## Tl5Te3 in I4/mcm
r2SCAN+rVV10 results
shear modulus: 13 GPa
Young's modulus: 35 GPa

## Cu3Au-type Pt3Sn
PBEsol results
shear modulus: 67 GPa
Young's modulus: 183 GPa